Within r2SCAN, orthorhombic InLa$_6$Tl$_3$ [Pmm2] is found to have a mean distance from Tl to its 9 nearest neighbours of 3.383 Å.